Calculated properties

We ran LDA on Pb5Ge2Si5 (space group P3m1) (at 4 GPa) and found that its cell volume per atom is 24.4 Å3/atom.